Simulation summary

compound & symmetry & case & theory & remark & result \\
\hline
aqueous conversion of [Ti(C5H7O2)(OH)(H2O)3]²⁺ (octahedral, singlet, ligand bound by 2 carbonyl O) to [TiO(C5H8O2)(H2O)3]²⁺ (octahedral, singlet, ligand bound by 2 carbonyl O, protonated at C) & - & balanced by liquid water; ligand, in any protonation state: acetylacetonate & ωB97M-V/SMD//B3LYP-D4 with no outer waters & not checked against measurements & standard-state Gibbs free energy change (25 °C) 7.2 kJ mol⁻¹ \\
amorphous oxide with a metal composition of In:Ga:Zn = 3:1:1 & - & O atom (bonded to 2 In and 1 Ga at 1.82 to 2.21 Å), non-defective cell, melt-quench realization 4 & LAK on r²SCAN geometries & such values missed their lab check; a learned potential made the glass; the sign means little, as η is near 1 & ¹⁷O NMR quadrupolar coupling parameter C_Q -2.72 MHz \\
Ni13In9 & C2/m & r2SCAN structure, axes b < c < a & LAK & - & mean Fermi velocity vF 3.31 ×10⁵ m/s \\
F-covered Ge(111) & - & reaction H(g) + F* → HF(g) (abstraction by a radical) at a surface Ge atom, 1.25 nm² cell & HSE06-D3(BJ)//r²SCAN+rVV10 & not checked against measurements & energy of reaction between isolated reactants and isolated products -1.26 eV \\
tetragonal (P42/nmc) ZrO2 with Sr on 6.25% of the cation sites and compensating vacancies on 3.12% of the O sites, with the dopants filling adjacent cation planes in turn, normal to the polar phase's b axis & - & stress-free, Zr30Sr2O62 cell & r2SCAN & not checked against measurements & pseudocubic lattice parameter, shortest axis 5.142 Å; pseudocubic lattice parameter bpc, with apc ≤ bpc ≤ cpc 5.152 Å; longest pseudocubic lattice parameter 5.166 Å \\
amorphous oxide with a metal composition of In:Ga:Zn = 1:1:4 & - & Zn atom (with a share of the trapped electrons; neighbours O at 1.98, 2.00 and 2.02 Å; nearest metal Zn at 2.52 Å; 1.86 Å from the defect) at an O vacancy (charge 0; the missing O was bonded to 4 Zn; nearest metals Zn at 1.5 Å, Zn at 1.8 Å, Zn at 1.9 Å, Zn at 3.2 Å and Zn at 3.3 Å) & LAK ΔSCF on r²SCAN geometries & not checked against measurements; a learned potential made the glass & Zn 2p chemical shift in binding energy, referenced to the average of all Zn sites in the defect-free film -0.16 eV \\
transition state of the gas-phase reaction HN(CH3)2 + SiCl(OSiH3)3 → HCl + Si(OSiH3)3(N(CH3)2) & - & singlet path, step 2 of 2; second reactant: a molecular model of a chloride; surface modeled: silica & ωB97X-D3(BJ) & - & abs(ν_imag) 169 cm-1; net charge of the first reactant fragment from Hirshfeld population analysis 0.19 e \\
H₂SO₄-promoted Si–N hydrolysis of the silicon nitride model cluster Si(NH₂)₂(OH)-NHSiH₃ in water & - & associative reaction path, 1 M etchant as a preformed complex, 3 added explicit waters & B3LYP-D4/C-PCM & this method missed its lab check; probably overstates the barrier, as another protonated group would leave first; ωB97M-V's Si-N barriers are far below those from measured etch rates & Gibbs free energy rise ΔG (25 °C, between the two barrier-defining points of ωB97M-V) 31.7 kJ mol⁻¹ \\
a-SiO₂ (4.1 OH/nm²) & - & MoO2Cl2 adsorbed on a full inhibitor layer of ethanol (bound by EtOH + OH* → C2H5O* + H2O; 3.4 per nm²), less one molecule per cell,, 1.45 nm² slab cell, gas phase at 10 Pa & transition-state theory on r²SCAN+rVV10 & not checked against measurements; one patch of a glass that a learned potential made; the slab has a lower form; with estimated vibrations & log₁₀ of the equilibrium fractional surface coverage of the undissociated molecule at 400 °C, reactions excluded -7.9 \\
InGaZnO₄ (amorphous, low density, 5.24 g/cm³) & - & O atom (neighbours Ga at 1.83 Å (which has 4 O), Zn at 1.88 Å (3 O), Zn at 1.90 Å (3 O); 3.28 Å from the defect) at an O vacancy (charge 0; the missing O was bonded to 1 In and 2 Zn; nearest metals In at 1.7 Å, Zn at 1.7 Å, Zn at 2.9 Å, Ga at 3.1 Å and Ga at 3.3 Å) & r2SCAN & not checked against measurements; a learned potential made the glass; with the core hole its sign may differ & O 1s binding energy shift without final-state effects, relative to the O average in the defect-free film 0.67 eV; initial-state O 1s core-level binding energy shift relative to the same atom in the defect-free structure 0.61 eV \\
amorphous HfO2 with 6.7 OH per nm² & - & reaction [CH3S]* + Hf(NMe2)4 → NMe2* + [CH3S]Hf(NMe2)3 (Hf(NMe2)4 = tetrakis(dimethylamido)hafnium) at a full inhibitor layer of methanethiol (bound by MeSH + OH* → CH3S* + H2O; 3.3 per nm²), less one molecule per cell,, 1.19 nm² cell & HSE06-D3(BJ)//r²SCAN+rVV10 & not checked against measurements; from a constrained structure, not a true saddle; one patch of a glass that a learned potential made; the products lie above the transition state & TS energy relative to separated reactants -0.77 eV \\
the reaction C2H2* → 2 CH* on Ru(0001) precovered with 3.9 O per nm² & - & 1.02 nm² cell & harmonic transition-state theory on optB88-vdW//rev-vdW-DF2 & the same calculation in rev-vdW-DF2 missed its lab check on clean surfaces' barriers; any barrier to entering the layer is left out & decadic logarithm of the reactive sticking coefficient at 300 °C in the absence of blocking by the layer 0.0 \\
C₂H₅* -> CH₃CH* + H* on γ-TiAl(110) with Al termination & - & - & harmonic transition-state theory on RPBE//rev-vdW-DF2 & - & log10 k_fwd (s⁻¹) at 200 °C 1.4; log10 k_fwd (s⁻¹) at 300 °C 3.3; log10 k_fwd (s⁻¹) at 400 °C 4.6; log10 of the reverse reaction rate per site in s⁻¹ at unit coverages and 300 °C 2.9 \\
beta-Si3N4 & P63/m & P on Si's site next to a vacancy of N, charge -3, spin 1/2, on the N site with 3 Si at a mean 1.74 Å, about Cs symmetry, nucleus: Si with 4 N at 1.72 to 1.74 Å, 4.52 Å from the atom with the most spin, mean of 2 alike & PBEsol on HSE06 geometries & its atoms moved far from the named sites & Voronoi spin population of the atom 0.006 electrons \\
Ti-doped polar orthorhombic HfO₂ (Pca2₁) with Ti on 6.25% of cation sites & - & (001)-oriented film at -3% epitaxial strain, biaxial, one Hf₃₀Ti₂O₆₄ special quasirandom structure, uniform switching through the t-phase & LDA & not checked against measurements; the tetragonal structure is no minimum here, so the path may pass by others & polarisation switching barrier 86.7 meV per formula unit; reaction energy of polarization switching, E_final − E_initial, without dopant rearrangement 2.1 meV per formula unit; ½ΔP on switching, c-axis component 66.6 μC/cm² \\
reaction SiFI₂(a) → SiFI(a) + I(a) on δ-Ni₂Si(100), Ni termination, b < a < c axis convention & - & - & harmonic transition-state theory on RPBE//rev-vdW-DF2 & an adsorbate has partly split; no saddle, as the path falls straight to the products & log10 of the reverse reaction rate per site in s⁻¹ at unit coverages and 300 °C 6.0 \\
Si₀.₅Ge₀.₅(100)(2×1) surface with one hydrogen atom bonded to each end of every dimer & - & surface Si atom (bonded to H and 3 Ge; level with the surface's top heavy atom) & HSE06 ΔSCF on r²SCAN+rVV10 geometries & one random arrangement of the alloy & Si 2p3/2 binding energy (referenced to the vacuum level, calibrated to one measured line) 104.20 eV; Si 2p3/2 BE shift from the substrate signal 0.20 eV \\
slab model of the orthorhombic Pca21 ZrO₂ (111) surface (free-standing, 3 cation layers) & - & Ps along c, 1 × (F⁻ adsorbed on the + face, F replacing O on the − face) per cell of area 46 Å² & r²SCAN+rVV10 & not checked against measurements & distance between cation planes 1 and 2, counting from the positively polarised side 2.975 Å; distance between cation planes 2 and 3, counting from the positively polarised side 2.952 Å \\
reaction [Ge(C₃H₃O₄)(OH)₃] + H₂O ⇌ [Ge(C₃H₂O₄)(OH)₃(H₂O)]⁻ + H⁺ in aqueous solution & - & ligand, in any protonation state: malonate & DLPNO-CCSD(T)/CBS//B3LYP-D4 plus ωB97M-V/SMD solvation with no outer waters and a literature proton hydration energy & the same calculation in ωB97M-V/SMD missed its lab check; the method's mean absolute error on like measurements is 4.4 log units & −log₁₀ Ka (T = 25 °C) 8.0 \\
wurtzite AlN & P63mc & Br on N's site, charge +2, no free-carrier scattering, 1e20 defects/cm³ & HSE06 (partly with r²SCAN force constants) + T-matrix and Boltzmann transport & the same calculation in r2SCAN missed its lab check on dopants that give free carriers; the defect's scattering is probably a little low & mean defect scattering rate of 2 THz phonons 1.3 ns⁻¹; mean defect scattering rate of 3 THz phonons 16 ns⁻¹; mean defect scattering rate of 4 THz phonons 300 ns⁻¹; mean defect scattering rate of 6 THz phonons 100 ns⁻¹; mean defect scattering rate of 8 THz phonons 150 ns⁻¹; mean defect scattering rate of 12 THz phonons 140 ns⁻¹ \\
coherent Rh/ZrN(100) film-substrate system, with Rh strained to the bare substrate & - & - & r²SCAN+rVV10 & - & ε = (a∥ − a0)/a0, with a0 from the film's own fcc (100) 20.8 %; epitaxial strain relative to bcc (100) at the same volume per atom (positive = tensile) 7.6 % \\
the gas-phase ion-pair formation e⁻ + TaHF → TaF⁺ + H⁻ + e⁻ & - & - & PBE0-D3(BJ)//ωB97X-D3(BJ) & not checked against measurements; a ground state's spin is unsure & thermochemical reaction threshold ΔE(0 K) 9.78 eV \\
reaction RhOCl(g) → RhCl(g) + O(g) & - & - & CCSD(T)//ωB97X-D3(BJ) & not checked against measurements; some of this molecule's thresholds have a large triples correction & BDE at 0 K 3.96 eV \\
cubic aluminum phosphide & - & boron substitutional on phosphorus (BP), -2 charge state, excluding phonon scattering by free carriers & PBEsol (partly with r²SCAN force constants) + T-matrix and Boltzmann transport & the same calculation in r2SCAN missed its lab check on dopants that give free carriers; the defect's scattering is probably a little low & phonon thermal conductivity at 300 K and a defect density of 1 × 10¹⁷ cm⁻³ 82.6 W/(m K); lattice thermal conductivity at 300 K for a defect concentration of 1 × 10¹⁸ cm⁻³ 82.4 W/(m K); lattice heat conductivity for 1 × 10¹⁹ defects per cubic centimeter at 300 K 80.3 W/(m K); κph (T = 300 K, N_def = 1 × 10²⁰ cm⁻³) 67.0 W/(m K); lattice thermal conductivity κL (300 K, 1e21 defects/cm³) 36.6 W/(m K) \\